{"formula": "Ta2Al3Ti2", "sg": "R-3m, #166", "xc": "PET-OMat-S (machine-learned potential)", "c11 [GPa]": 199.1, "c12 [GPa]": 103.2, "c13 [GPa]": 80.35, "c33 [GPa]": 218.9, "c44 [GPa]": 27.05}
{"formula": "InCu2Sn4", "sg": "R-3m, #166", "xc": "PET-OMat-S (machine-learned potential)", "softest optical mode frequency at q = 0 (negative if unstable) [1/cm]": 42.33}
{"formula": "Sn2GePb", "sg": "I-42d, #122", "case": "-0.75% uniaxial strain along [001]", "xc": "r²SCAN", "theoretical electronic band gap [eV]": 0.00}
{"formula": "La2YBiTe2", "sg": "Imm2, #44", "xc": "PET-OMat-S (machine-learned potential)", "bulk elastic modulus [GPa]": 54}
{"formula": "Sn5C4O", "sg": "Immm, #71", "case": "+1.5% biaxial strain in the (001) plane", "xc": "r²SCAN", "longest C–neighbour distance in the first coordination sphere [angstrom]": 2.512, "ε⊥ (normal to the (001) plane) [%]": -0.821}
{"formula": "BaAg2C2O6", "sg": "P-3, #147", "case": "on the lattice of PbAg2C2O6", "xc": "rev-vdW-DF2", "average electron effective mass [mₑ]": 0.70}
{"formula": "1T-palladium disulfide", "sg": "P-3m1, #164", "xc": "r2SCAN+D3(BJ)", "electronic DOS in a window of about ±0.2 eV centered on the Fermi energy [states/eV per atom]": 0.277, "mean Fermi velocity ⟨vF⟩ [10⁵ m/s]": 3.921, "polycrystalline shear modulus in the Voigt-Reuss-Hill approximation [GPa]": 34.70, "Young's modulus (Voigt–Reuss–Hill average) [GPa]": 85.36, "c11 [GPa]": 186.1, "c12 [GPa]": 62.24}
{"formula": "ZrNi6Zn", "sg": "P-6m2", "xc": "SevenNet-l3i5 (machine-learned potential)", "c44 [GPa]": 49.92, "polycrystalline Poisson's ratio ν (Hill average)": 0.371, "longitudinal sound velocity vl (polycrystalline) [km/s]": 5.434, "transverse wave speed cT in a polycrystalline solid [km/s]": 2.461, "Debye temperature from elastic constants [K]": 358.2}